DFT results

| Compound | System | Theory | Remark | Valence-band maximum (VBM) of the upper half-slab on the absolute vacuum scale [eV] | Local LUMO energy in the slab's upper half (vacuum level as zero) [eV] |
|---|---|---|---|---|---|
| initially bare InP(110), after adsorbing 10.9 H per nm² | 1.47 nm² cell | HSE06//r2SCAN+rVV10 | a rebuilt layer, which a real surface needn't reach; r2SCAN+rVV10 missed its lab check on level shifts | -4.88 | -2.44 |
| initially bare 4H-SiC(112̄0) after adsorption of 14.9 S per nm² | 1.07 nm^2 surface supercell | HSE06//r2SCAN+rVV10 | a rebuilt layer, which a real surface needn't reach; r2SCAN+rVV10 missed its lab check on level shifts | -6.04 | -4.80 |